* Y2CI2 (P-3m1), free-standing 2D crystal, 1-layer-thick film: MS1 hole effective mass (harmonic mean over directions) 0.372 mₑ
* Nb2Mo2O11 (R-3m), free-standing 2D crystal, 1-layer-thick film: MS2 (remark: doubtful) hole effective mass (harmonic mean over directions) 1.520 mₑ